Calculated properties

NbHf2Sb [P4/mmm, tetragonal] by HSE06 hybrid DFT => density of states within about 0.2 eV of the Fermi energy 0.486 states/eV per atom, avg. Fermi velocity v_F 5.211 10⁵ m/s
Ag6N2O6SeS [R3, rhombohedral] by DFT (PBEsol) (remark: without LO-TO splitting) => highest optical phonon frequency at Γ 992 1/cm
Al2SrSe4 [I422, tetragonal] by HSE06 hybrid DFT => calculated electronic band gap 4.0 eV
Ca2LiNS [P4/mmm, tetragonal] by HSE06 hybrid DFT => calculated electronic band gap 2.1 eV
ordered AgIn0.5Al0.5Se0.5S1.5 [P1, triclinic] by r2SCAN meta-GGA => CBM effective mass 0.18 m_0
rhombohedral NiLaO3 by HSEsol => density of states within about 0.4 eV of the Fermi energy 0.086 states/eV per atom, spin polarization near E_F 100 %, highest spin moment of any atom 1.156 μ_B
AuKS [Cmcm, orthorhombic] by G0W0+BSE => binding energy of the first direct exciton 0.567 eV, index of refraction at 589 nm (excitons included) 2.434
NiRh3Ca2 [R-3m, rhombohedral], +2% uniaxial deformation along [1-100], cell otherwise fixed by r2SCAN meta-GGA (remark: without LO-TO splitting) => highest optical phonon frequency at Γ 244 1/cm
cubic TiS2 [Fd-3m] by PET-OMAD-S (machine-learned potential) (remark: without LO-TO splitting) => highest optical phonon frequency at Γ 366 1/cm
Zr3Se4Te2 [P3m1, trigonal] by rVV10 => V/N 28 A^3/atom
Cd3Ga3Te2SeI3 [P31m] by BLYP+D3 => lowest zone-centre optic mode frequency (negative when imaginary) 29.65 1/cm
ordered AlAs0.75Sb0.25 [R3m, rhombohedral] by GFN1-xTB (tight binding) => lowest zone-centre optic mode frequency (negative when imaginary) -26.02 1/cm
Y2IrAgC [P4/mmm] by r2SCAN+SOC => density of states within about 0.4 eV of the Fermi energy 0.319 states/eV per atom
AcCsSeTe [R3m, rhombohedral], -1.6% uniaxial deformation along [0001] by PET-OMat-S (machine-learned potential) => strain energy per atom 1.040 meV atom⁻¹, uniaxial stress (+ tensile, − compressive) -0.491 GPa
SnGeSi3 [R3m] by PET-OMat-S (machine-learned potential) => lowest zone-centre optic mode frequency (negative when imaginary) 47.73 1/cm
Ta3CN2 [Amm2, orthorhombic] by rev-vdW-DF2 => density of states within about 0.2 eV of the Fermi energy 0.222 states/eV per atom